When Mn2FeOsSi8 [I4/mmm] is calculated with RPA@PBEsol (remark: doubtful: it includes the strain energy of another functional's geometry), the mixing enthalpy with respect to P4/mmm MnFeSi4 and P4/mmm MnOsSi4 is 7.548 meV per atom.